Computed values

Calculations on a substitutional Ge impurity at the Si site (9-fold site) in orthorhombic pentatantalum trisilicide (Ta5Si3) (Fmmm, #69) (1 in 12) with DFT-PBEsol yield a ΔE_sub of 0.8 eV. Calculations on a substitutional Li impurity at the Cu site in tetragonal Cu2Sc (I4/mmm, #139) (1 in 18) with DFT-PBE yield a ΔE_sub of 0.5 eV. With MACE-MPA-0 (machine-learned potential), we obtain for a substitutional In impurity at the Sn site in chalcopyrite As2MgSn (1 in 8) a ΔE_sub of -0.1 eV. Calculations on Ta substituting for Zr in CaZrPt6 (P4/mmm) (1 in 4) with PET-OMAD-S (machine-learned potential) yield a ΔE_sub of 1.0 eV. With DFT (LDA), we obtain for a substitutional Si impurity at the N site (site 2 of 2) in hexagonal boron nitride (BN) (P-6m2, #187) (1 in 18) (remark: doubtful: it includes the strain energy of another functional's geometry) a ΔE_sub of 9.0 eV. With DFT (LDA), we obtain for a substitutional S impurity at the N site in w-aluminium nitride (1 in 24) (remark: doubtful: it includes the strain energy of another functional's geometry) a ΔE_sub of 4.9 eV. Calculations on a substitutional B impurity at the Si site (site 3 of 7) in triclinic ordered Ge0.125Si0.875 (P1, #1) (1 in 28) with DFT-PBEsol yield a ΔE_sub of 0.6 eV. Calculations on a substitutional Li impurity at the Sn site in rhombohedral Sb2Se2SnTe2 (R3m, #160) (1 in 4) with r2SCAN+rVV10 yield a ΔE_sub of -1.1 eV. With optB88-vdW, we obtain for a substitutional Pb impurity at the Sb site (site 2 of 2) in a sheet of ordered Sb2S1.5Te1.5 (1 in 8) (remark: doubtful) a ΔE_sub of -0.2 eV. With PET-OMat-S (machine-learned potential), we obtain for a substitutional Ru impurity at the Ti site in beta-titanous chloride (1 in 6) (remark: doubtful: it includes the strain energy of another functional's geometry) a ΔE_sub of 3.9 eV. With DFT-PBEsol, we obtain for a substitutional P impurity at the As site in tetragonal AsBeLi (P4/nmm, #129) (1 in 8) a ΔE_sub of -0.3 eV. With DFT-PBEsol, we obtain for a substitutional La impurity at the Sr site (10-fold site) in tetragonal As2OSr4 (I4/mmm, #139) (1 in 20) (remark: doubtful) a ΔE_sub of 0.5 eV. With PET-OMat-S (machine-learned potential), we obtain for a substitutional Sn impurity at the Al site (next to 6 Al and 8 Ru) in tetragonal Al5Cu3Ru2 (P4/mmm, #123) (1 in 20) a ΔE_sub of 1.3 eV. Calculations on Al substituting for Ga (6-fold site) in InGaSb2 (Cm) (1 in 8) with DFT-PBEsol yield a ΔE_sub of 0.1 eV. Calculations on a substitutional Se impurity at the Cl site in rhombohedral ClCu3S3Te (R3m, #160) (under +0.8% of biaxial strain in the (0001) plane, 1 in 4) with r2SCAN+rVV10 (remark: doubtful: it includes the strain energy of another functional's geometry) yield a ΔE_sub of 1.7 eV. Calculations on a substitutional Bi impurity at the Mg site (site 2 of 3) in orthorhombic Mg5O6Zn (Cmmm, #65) (1 in 10) with vdW-DF-cx (remark: doubtful: it includes the strain energy of another functional's geometry) yield a ΔE_sub of 7.9 eV. Calculations on Sb substituting for Zr in HfZrS4 (P21/m) (1 in 4) with PET-OMat-S (machine-learned potential) yield a ΔE_sub of 4.7 eV. With DFT-PBEsol, we obtain for a substitutional Ge impurity at the Bi site in cubic Bi2Cs (Fd-3m, #227) (1 in 16) a ΔE_sub of 0.7 eV. Calculations on a substitutional Sb impurity at the Ge site in wurtzite Si0.5Ge0.5 (P63mc, #186) (1 in 18) with DFT-r2SCAN yield a ΔE_sub of 1.2 eV. With LAK, we obtain for a substitutional Re impurity at the W site (site 1 of 2) in orthorhombic MoS8VW2 (Pmm2, #25) (1 in 4) (remark: doubtful: it includes the strain energy of another functional's geometry) a ΔE_sub of 1.3 eV. Calculations on a substitutional Zn impurity at the Cd site (next to 1 S and 3 Se) in trigonal ordered CdS0.5Se0.5 (P3m1, #156) (1 in 16) with PET-MAD-S 1.6+D3(BJ) (machine-learned potential) yield a ΔE_sub of -0.3 eV. Calculations on Al substituting for Ga in In3GaTeSe3 (P3m1) (1 in 4) with PBEsol+D3 (remark: doubtful: it includes the strain energy of another functional's geometry) yield a ΔE_sub of -0.2 eV. With r2SCAN+SOC, we obtain for substitutional Ta in fcc scandium (1 in 27) a ΔE_sub of 0.4 eV. With MACE-MPA-0+D3(BJ) (machine-learned potential), we obtain for a substitutional Cu impurity at the Zn site in rock-salt zinc monoxide (1 in 16) a ΔE_sub of 2.1 eV.